Computed values

| compound | space group | theory | remark | extinction coefficient at 193 nm |
|---|---|---|---|---|
| cubic CaTiO3 | Pm-3m | PBEsol | doubtful: two programs disagree under PBEsol | 1.108 |
| VRu2Si | Fm-3m | r²SCAN | not the ground state; doubtful: two programs disagree under PBEsol | 2.650 |
| Ta-Rh-Co-Cd compound TaRhCoCd | I-4m2, #119 | PBEsol | doubtful | 2.017 |